DFT results

Compound	Symmetry	experiment	Functional	Result
TiNbAuAl	Pmmm	-	DFT-r2SCAN	CIELAB lightness 76; a* value 2; CIE 1976 b* coordinate 5; CIELAB chroma 5
SrCuSb	P-6m2	-	r2SCAN+rVV10	compression modulus 56 GPa
LaRhGe2Si	I4mm	-	DFT-r2SCAN	DOS at EF 0.33 per eV per atom
Na2VCl5	C2/m	-	r2SCAN+U+rVV10	unsigned quadrupole coupling constant (QCC) of V 4.11 MHz; position of the highest-frequency peak in the vanadium NQR spectrum 0.866 MHz
C11H12O4	Cc	-	r2SCAN+rVV10	calculated lowest direct bandgap 3.73 eV
β-TiFeH	Pmma	-	DFT-r2SCAN	Vzz(Ti) 0.69 ×10²¹ V/m²; asymmetry parameter of the electric field gradient at Ti 0.38; unsigned quadrupole coupling constant (QCC) of Ti 4.11 MHz; position of the highest-frequency peak in the titanium NQR spectrum 0.868 MHz; Vzz(Fe) 0.41 ×10²¹ V/m²; asymmetry parameter of the electric field gradient at Fe 0.47
CuZn2SeO6	C2/c	-	r2SCAN+U	3d-projected electron count per Cu site in the occupied bands 9.2; barycentre of the filled part of the Cu 3d band referenced to the valence band edge Ev -3.27 eV; 3d-projected electron count per Zn site in the occupied bands 9.9; barycentre of the filled part of the Zn 3d band referenced to the valence band edge Ev -4.93 eV; 4p-projected electron count per Se site in the occupied bands 1.4; barycentre of the filled part of the Se 4p band referenced to the valence band edge Ev -7.15 eV
rock-salt gallium telluride	-	-	DFT-r2SCAN	real part of the dielectric function at 633 nm 17; ε2 at 633 nm 23
La4BiSb2N2	C2/m	-	r2SCAN+rVV10	unsigned quadrupole coupling constant (QCC) of Sb 251 MHz; position of the highest-frequency peak in the antimony NQR spectrum 71.9 MHz; Vzz(N) -1.30 ×10²¹ V/m²; asymmetry parameter of the electric field gradient at N 0.40; unsigned quadrupole coupling constant (QCC) of N 0.641 MHz; position of the highest-frequency peak in the nitrogen NQR spectrum 0.545 MHz
C10H26Cl2MgN6O8	P-1	-	r2SCAN+rVV10 shifted to the HSE06 gap	photon energy at which the direct absorption coefficient reaches 1 μm⁻¹ 4.62 eV; calculated onset–gap separation (E_onset − E_gap) 0.12 eV; photon energy at which the direct absorption coefficient reaches 10 μm⁻¹ 4.62 eV; direct optical absorption coefficient α at λ = 589 nm 0.00 per μm; ideal solar cell efficiency for a 0.5 μm thick absorber with direct absorption only 0.0 %
K4BeP2	R-3m	-	r2SCAN+rVV10	me* 0.34 mₑ
YNb2Si2	I4/mmm	-	DFT-r2SCAN	free-carrier plasma frequency 4.02 eV; rms band velocity at the Fermi level 6.01 ×10⁵ m/s; electrical resistivity times electron MFP 19.6 ×10⁻¹⁶ Ω m²; minimum plasma frequency 2.63 eV; Drude plasma energy (maximum over directions) 4.56 eV; best-axis ρλ 16.3 ×10⁻¹⁶ Ω m²
K3CeY2Se6	C2/m	-	r2SCAN+rVV10	elastic stiffness C11 82.1 GPa; elastic stiffness C12 22.5 GPa; elastic stiffness C13 23.4 GPa; elastic stiffness C22 82.2 GPa; elastic stiffness C23 23.5 GPa; elastic stiffness C33 61.9 GPa
zinc sulfide	P3m1	ZnS (wurtzite, P63mc): hole mass = 1.4 m_e (along c, top valence band (Γ9), approximate); ZnS (α, P63mc): hole mass = 0.5 m_e (in the basal plane)	DFT-r2SCAN	hole effective mass in the ab plane 1.1 mₑ; hole effective mass along c 2.8 mₑ
KMnBrCl2	P4/mmm	-	r2SCAN+U+rVV10	mn* parallel to the (001) plane 0.79 mₑ; electron effective mass along c 0.65 mₑ
NaLiGeBr4	Imma	-	r2SCAN+rVV10	Vzz(Na) 0.33 ×10²¹ V/m²; asymmetry parameter of the electric field gradient at Na 0.55; unsigned quadrupole coupling constant (QCC) of Na 0.827 MHz; position of the highest-frequency peak in the sodium NQR spectrum 0.434 MHz; Vzz(Li) 0.036 ×10²¹ V/m²; asymmetry parameter of the electric field gradient at Li 0.88
FeCo5Ge3	P63/mcm	-	DFT-r2SCAN	compression modulus 189 GPa
Cs2LiRhH6	P-3m1	-	DFT-r2SCAN	me* 0.82 mₑ
YSc2Rh	Immm	-	DFT-r2SCAN	formation energy from the elements -0.49 eV atom⁻¹
Ba3(SeO3)2Br2	C2/c	-	DFT-r2SCAN	Se–O nearest-neighbor distance 1.68 Å; Ba–O nearest-neighbor distance 2.66 Å; Ba–Br nearest-neighbor distance 3.30 Å
Hf2TiNbC4	P2/m	-	DFT-r2SCAN	product of resistivity and electron mean free path along the least favourable axis 14.0 ×10⁻¹⁶ Ω m²
SrV4O10	P-1	-	r2SCAN+U	shear modulus 45.8 GPa; tensile modulus 119 GPa; Poisson's ratio σ 0.30; ρ_calc 3.89 g/cm³; incompressibility K 87.8 GPa; universal elastic anisotropy index 0.97
C16H14Cl2Cu2N2O2	P21/c	-	r2SCAN+rVV10	volume 10.4 Å3/atom
K4OI2	I4/mmm	-	r2SCAN+rVV10	hole effective mass in the ab plane 1.4 mₑ
hafnium silicon selenide	P4/nmm	-	DFT-r2SCAN	interband ε2 averaged over 800–2500 nm 16
Lu2BiGaS6	P21/m	-	r2SCAN+rVV10	Bader volume averaged over Lu sites 13.6 Å^3; Bader volume averaged over Bi sites 22.6 Å^3; Bader volume averaged over Ga sites 13.0 Å^3; Bader volume averaged over S sites 29.3 Å^3
HfTiCu2Si4	P4mm	-	DFT-r2SCAN	volume-normalized absorption cross section of a small nanosphere in water (400–700 nm) 13 μm²/μm³; volume-normalized absorption cross section of a small nanosphere in water (700–1350 nm) 4.2 μm²/μm³
CaPt3Sn2	P6/mmm	-	DFT-r2SCAN	absorptive part of the interband relative permittivity at 3 eV 7.1; absorptive part of the interband relative permittivity at 5 eV 6.8
La2Ni4Ga3Ge	P-4m2	-	DFT-r2SCAN	intensity reflection coefficient at 450 nm 45 %; intensity reflection coefficient at 550 nm 55 %; intensity reflection coefficient at 633 nm 59 %; intensity reflection coefficient at 650 nm 59 %
Rh2VIn	P4/mmm	-	DFT-r2SCAN	average partial charge on rhodium by Bader partitioning -0.86 e; average partial charge on vanadium by Bader partitioning 1.19 e; average partial charge on indium by Bader partitioning 0.54 e
K3Tl3CdF8	R-3m	-	DFT-HSE06	calculated lowest direct bandgap 4.79 eV; calculated band gap with SOC 4.60 eV; calculated direct gap Eg,dir with spin-orbit coupling included 4.60 eV
SrPdCuSb2	P4/nmm	-	DFT-r2SCAN	Vzz(Sr) 2.48 ×10²¹ V/m²; asymmetry parameter of the electric field gradient at Sr 0.00; unsigned quadrupole coupling constant (QCC) of Sr 18.3 MHz; position of the highest-frequency peak in the strontium NQR spectrum 3.05 MHz; Vzz(Pd) -4.75 ×10²¹ V/m²; asymmetry parameter of the electric field gradient at Pd 0.00